Crystal & Method & Remark & Result \\
\hline
reaction Ni(EtCp)* → Ni* + (EtCp)* on Ni(111) & harmonic transition-state theory on optB88-vdW//rev-vdW-DF2 & the same calculation in rev-vdW-DF2 missed its lab check on barriers; the saddle has no imaginary mode on a rigid slab; DFT didn't follow the whole path & log10 of the forward rate constant in s⁻¹ (200 °C) 5.4; log10 of the forward rate constant in s⁻¹ (300 °C) 6.6; log10 of the forward rate constant in s⁻¹ (400 °C) 7.4; log10 of the backward rate constant in s⁻¹ (300 °C, per site at unit coverages) 9.6 \\
the reaction Al(C2H5)F2* → Al(C2H5)F* + F* on Al-terminated Al3Ta(110) & harmonic transition-state theory on rev-vdW-DF2 & this method missed its lab check on barriers & log10 of the forward rate constant in s⁻¹ (200 °C) 5.8; log10 of the forward rate constant in s⁻¹ (300 °C) 7.3; log10 of the forward rate constant in s⁻¹ (400 °C) 8.3; log10 of the reaction probability per collision from the gas (300 °C) 0.0 \\
H-transfer step from adsorbed CH$_3$CHCH$_2$ to the Mo(111) surface, CH$_3$CHCH$_2$* → CH$_3$CHCH* + H* & harmonic transition-state theory on RPBE//rev-vdW-DF2 & - & log10 of the forward rate constant in s⁻¹ (200 °C) 7.5; log10 of the forward rate constant in s⁻¹ (300 °C) 8.5; log10 of the forward rate constant in s⁻¹ (400 °C) 9.2; log10 of the backward rate constant in s⁻¹ (300 °C, per site at unit coverages) 6.1; log10 of the reaction probability per collision from the gas (300 °C) -4.3 \\
the reaction CH2CH* → CH2C* + H* on Cu(111) & harmonic transition-state theory on rev-vdW-DF2 & this method missed its lab check on barriers & log10 of the forward rate constant in s⁻¹ (200 °C) 4.3; log10 of the forward rate constant in s⁻¹ (300 °C) 5.8; log10 of the forward rate constant in s⁻¹ (400 °C) 6.9; log10 of the backward rate constant in s⁻¹ (300 °C, per site at unit coverages) 7.4 \\
the reaction AlCl2I* → AlClI* + Cl* on Al-terminated θ-CuAl2(001) & harmonic transition-state theory on RPBE//rev-vdW-DF2 & - & log10 of the forward rate constant in s⁻¹ (200 °C) 8.9; log10 of the forward rate constant in s⁻¹ (300 °C) 9.5; log10 of the forward rate constant in s⁻¹ (400 °C) 10.0; log10 of the backward rate constant in s⁻¹ (300 °C, per site at unit coverages) 9.2; log10 of the reaction probability per collision from the gas (300 °C) 0.0 \\
the reaction NbH3Cp2* → NbH2Cp2* + H* on Si-terminated NbSi2(10-12) & harmonic transition-state theory on r²SCAN+rVV10//rev-vdW-DF2 & the same calculation in rev-vdW-DF2 missed its lab check on barriers; the surface itself rearranges & log10 of the forward rate constant in s⁻¹ (200 °C) 10.6; log10 of the forward rate constant in s⁻¹ (300 °C) 10.9; log10 of the forward rate constant in s⁻¹ (400 °C) 11.1; log10 of the backward rate constant in s⁻¹ (300 °C, per site at unit coverages) 0.7; log10 of the reaction probability per collision from the gas (300 °C) 0.0 \\
CO(a) → C(a) + O(a) over the Al/Co-terminated CoAl(110) facet & harmonic transition-state theory on r²SCAN+rVV10//rev-vdW-DF2 & the same calculation in rev-vdW-DF2 missed its lab check on barriers; the slab's lower magnetic state isn't used & log10 of the forward rate constant in s⁻¹ (200 °C) -9.0; log10 of the forward rate constant in s⁻¹ (300 °C) -5.3; log10 of the forward rate constant in s⁻¹ (400 °C) -2.8; log10 of the backward rate constant in s⁻¹ (300 °C, per site at unit coverages) -1.5; log10 of the reaction probability per collision from the gas (300 °C) -0.1 \\
reaction cyclo[CH(Si)CHCHCHCH]* → (Cp)* + Si* on Si/Ti-terminated C54-TiSi2(131) (axes a < b < c) & harmonic transition-state theory on RPBE//rev-vdW-DF2 & the saddle is mainly another motion than the bond's breaking & log10 of the forward rate constant in s⁻¹ (200 °C) 10.0; log10 of the forward rate constant in s⁻¹ (300 °C) 10.4; log10 of the forward rate constant in s⁻¹ (400 °C) 10.6; log10 of the backward rate constant in s⁻¹ (300 °C, per site at unit coverages) 2.4 \\
surface reaction SiH$_3$I_ads → SiH$_2$I_ads + H_ads on CoSi(100), Co/Si termination & harmonic transition-state theory on rev-vdW-DF2 & this method missed its lab check on barriers; it probably has a faster way to split & log10 of the forward rate constant in s⁻¹ (200 °C) 10.6; log10 of the forward rate constant in s⁻¹ (300 °C) 11.1; log10 of the forward rate constant in s⁻¹ (400 °C) 11.5; log10 of the backward rate constant in s⁻¹ (300 °C, per site at unit coverages) 8.6; log10 of the reaction probability per collision from the gas (300 °C) 0.0 \\
CF$_3$C(O)CCO(a) → CC(CF$_3$)O(a) + CO(a) on the iridium (211) surface & harmonic transition-state theory on rev-vdW-DF2 & this method missed its lab check on barriers & log10 of the forward rate constant in s⁻¹ (200 °C) 6.9; log10 of the forward rate constant in s⁻¹ (300 °C) 8.1; log10 of the forward rate constant in s⁻¹ (400 °C) 9.0; log10 of the backward rate constant in s⁻¹ (300 °C, per site at unit coverages) -4.3 \\
surface reaction HCO_ads → CO_ads + H_ads on RhAl(110), Al/Rh termination & harmonic transition-state theory on r²SCAN+rVV10//rev-vdW-DF2 & the same calculation in rev-vdW-DF2 missed its lab check on barriers & log10 of the forward rate constant in s⁻¹ (200 °C) 7.1; log10 of the forward rate constant in s⁻¹ (300 °C) 8.1; log10 of the forward rate constant in s⁻¹ (400 °C) 8.9; log10 of the backward rate constant in s⁻¹ (300 °C, per site at unit coverages) -3.6 \\
cyclo[SiSiSi](ad) → SiSiSi(ad) isomerization at the Ru(0001) surface & harmonic transition-state theory on rev-vdW-DF2 & this method missed its lab check on barriers; an adsorbate's atoms are at most weakly bonded to each other & log10 of the forward rate constant in s⁻¹ (200 °C) 8.8; log10 of the forward rate constant in s⁻¹ (300 °C) 9.5; log10 of the forward rate constant in s⁻¹ (400 °C) 10.0; log10 of the backward rate constant in s⁻¹ (300 °C) 11.0 \\